Calculated properties

compound  system  functional  remark  activation energy of the reaction from the adsorbed state, from the local Arrhenius slope at 250 °C [eV]  log10(k/s⁻¹) from the adsorbed state at 250 °C  log10(k_−1/s⁻¹) for the reverse step at 250 °C  log10 of the reaction probability per surface collision at 250 °C
amorphous SiO2 with 4.1 OH per nm²  reaction Ru(tmm)(CO)3 → Ru(tmm)(CO)2* + CO (Ru(tmm)(CO)3 = tricarbonyl(trimethylenemethane)ruthenium) at a full inhibitor layer of 1,3-dimethylimidazol-2-ylidene (bound by IMe + H* → C5H9N2*; 0.7 per nm²), 1.45 nm² cell, gas at 10 Pa  transition-state theory on HSE06-D3(BJ)//r²SCAN+rVV10  not checked against measurements; from a constrained structure, not a true saddle; one patch of a glass that a learned potential made; the slab has a lower form; with estimated vibrations  1.69  -4.4  5.2  -15.9
amorphous HfO₂ with 6.7 OH/nm²  reaction O-H* + HfCp(NMe2)3 → O-Hf(C5H5)(NMe2)2* + HNMe2 (HfCp(NMe2)3 = (cyclopentadienyl)tris(dimethylamido)hafnium) at a full inhibitor layer of 1,3-dimethylimidazol-2-ylidene (bound by IMe + H* → C5H9N2*; 0.8 per nm²), 10 Pa gas pressure, 1.19 nm² cell  transition-state theory on ωB97M-V//r²SCAN+rVV10  not checked against measurements; from a constrained structure, not a true saddle; one patch of a glass that a learned potential made; the rate leaves out the wait in a deeper state, so may be far too fast; the top may be a constrained point on the way into the layer; with estimated vibrations  0.42  9.1  -3.0  -1.8